{"formula": "Ba4ZnO5", "sg": "I4, No. 79", "xc": "r2SCAN", "atomic volume [Å³/atom]": 19.2}
{"formula": "Mn6C2O", "sg": "P-42_1m, No. 113", "xc": "PBEsol", "atomic volume [Å³/atom]": 9.8}
{"formula": "Mg4AlGaO7", "sg": "P63/mmc", "xc": "HSE06", "calculated minimum direct band gap [eV]": 4.842}
{"formula": "C34H16", "sg": "P21/c", "case": "-0.75% biaxial strain in the (001) plane", "xc": "PBEsol+D3(BJ)", "direction-averaged hole mass mh (harmonic mean) [m0]": 2.934}
{"formula": "Zr4Ti2MoBi", "sg": "Amm2, No. 38", "xc": "MACE-MPA-0 (machine-learned potential)", "lowest optical-branch frequency at the BZ center (negative for an imaginary mode) [cm^-1]": 44.29}
{"formula": "Ti5Pd2", "sg": "I4/mmm, No. 139", "xc": "r2SCAN", "formation energy per atom [eV per atom]": -0.28}
{"formula": "Cs4SrCaMg2Bi4", "sg": "P1, No. 1", "xc": "sX-LDA", "remark": "doubtful: it includes the strain energy of another functional's geometry", "total energy with respect to the I-42m-ordered phase [meV per atom]": -0.948}
{"formula": "CuNiPt6", "sg": "I4/mmm, No. 139", "xc": "r2SCAN", "calculated density [g/cc]": 18.81, "average nearest-neighbor distance ⟨dNN⟩ [Å]": 2.648, "lattice parameter along the a axis [Å]": 3.892, "length of lattice vector c [Å]": 15.07, "average distance from the Cu site to its 12 nearest neighbors [Å]": 2.659}
{"formula": "TiAuAl", "sg": "P6_3/mmc, No. 194", "case": "-1.5% (10-10) biaxial strain", "xc": "r2SCAN+SOC", "DOS near EF (about ±0.2 eV) [states/eV per atom]": 0.825, "strain energy [meV per atom]": 5.811, "mean in-plane stress σ∥ (positive = tensile) [GPa]": -3.873}
{"formula": "Ni3AuSn2", "sg": "P6_3/mmc, No. 194", "xc": "PBEsol", "formation energy per atom [eV per atom]": -0.22}
{"formula": "C10H10F6ClN2P", "sg": "C2/m, No. 12", "xc": "r2SCAN+D3(BJ)", "formation energy per atom [eV per atom]": -0.72}
{"formula": "Ba5Pt2Sn", "sg": "I4/mcm, No. 140", "xc": "r2SCAN", "elastic constant C44 [GPa]": 13.69, "ν (Hill average)": 0.327, "aggregate compressional wave velocity VP [km s⁻¹]": 2.550, "isotropic aggregate VS [km s⁻¹]": 1.294, "Debye temperature (elastic) [K]": 129.5}
{"formula": "CaV3O8", "sg": "P2_1/m, No. 11", "xc": "r2SCAN", "remark": "doubtful", "conduction-band effective mass [m0]": 3.36}
{"formula": "Nb2W3", "sg": "R-3m", "xc": "MN15-L", "DOS near EF (about ±0.2 eV) [states/eV per atom]": 0.490}
{"formula": "Zr7Te", "sg": "Fm-3m, No. 225", "xc": "r2SCAN", "bulk modulus [GPa]": 97}
{"formula": "Mo3Rh4Ir", "sg": "Cmm2, No. 35", "xc": "PBEsol", "lowest optical-branch frequency at the BZ center (negative for an imaginary mode) [cm^-1]": 97.35}
{"formula": "PSF3 (thiophosphoryl fluoride)", "sg": "Pmn2_1, No. 31", "case": "under 4 GPa", "xc": "HSE06+D3", "conduction-band effective mass [m0]": 0.59}
{"formula": "LiHfPd2", "sg": "Fm-3m", "xc": "SevenNet-0 (machine-learned potential)", "formation energy per atom [eV per atom]": -0.61}
{"formula": "Mn4GaIn", "sg": "Cmmm", "xc": "MGGAC", "DOS near EF (about ±0.2 eV) [states/eV per atom]": 0.980}
{"formula": "AgZnCdTlS4", "sg": "Ama2, No. 40", "xc": "PBEsol", "total energy with respect to the I-4-ordered phase [meV per atom]": 11.73}
{"formula": "Pb3Zn3Se4Te2", "sg": "P3m1, No. 156", "xc": "PET-OMAD-S (machine-learned potential)", "formation energy per atom [eV per atom]": -0.37}
{"formula": "Ga5Al3P8", "sg": "Amm2", "xc": "PBEsol", "atomic volume [Å³/atom]": 20.2}
{"formula": "TlAlPo2", "sg": "I4/mcm, No. 140", "xc": "PET-MAD-S 1.6 (machine-learned potential)", "bulk modulus [GPa]": 23}
{"formula": "Nb2Os3Sn2", "sg": "R3m", "xc": "LDA", "calculated energy gap [eV]": 0.00}
{"formula": "GaAl3SbAs3", "sg": "P3m1", "xc": "PET-OMat-S (machine-learned potential)", "elastic constant C44 [GPa]": 28.59, "ν (Hill average)": 0.260, "Vickers hardness predicted by an empirical model [GPa]": 5.013, "aggregate compressional wave velocity VP [km s⁻¹]": 5.002, "isotropic aggregate VS [km s⁻¹]": 2.849, "Debye temperature (elastic) [K]": 321.4}
{"formula": "La2AsPO8", "sg": "I-4, No. 82", "xc": "HSEsol", "calculated minimum direct band gap [eV]": 6.465}
{"formula": "Pd2Se3", "sg": "R-3m, No. 166", "xc": "r2SCAN+rVV10", "lattice parameter along the a axis [Å]": 3.709, "length of lattice vector c [Å]": 23.86, "calculated density [g/cc]": 7.883, "average nearest-neighbor distance ⟨dNN⟩ [Å]": 2.526}
{"formula": "ordered Sn0.5Si0.5O2", "sg": "Cc, No. 9", "xc": "PBEsol", "remark": "doubtful", "direction-averaged hole mass mh (harmonic mean) [m0]": 3.799}
{"formula": "HfCoGa2", "sg": "Cmcm, No. 63", "xc": "HSE06", "formation energy per atom [eV per atom]": -0.39}
{"formula": "LaPd2Al2", "sg": "P4/nmm, No. 129", "xc": "PBEsol", "DOS near EF (about ±0.2 eV) [states/eV per atom]": 0.721}
{"formula": "MgMnIn4Se8", "sg": "R3m, No. 160", "xc": "SCAN+rVV10", "remark": "not the ground state", "net magnetization [μB/atom]": 0.36}
{"formula": "AlTe", "sg": "Fm-3m", "case": "on the lattice of InTe", "xc": "MACE-MPA-0 (machine-learned potential)", "aggregate compressional wave velocity VP [km s⁻¹]": 3.335, "isotropic aggregate VS [km s⁻¹]": 1.979, "Debye temperature (elastic) [K]": 207.3}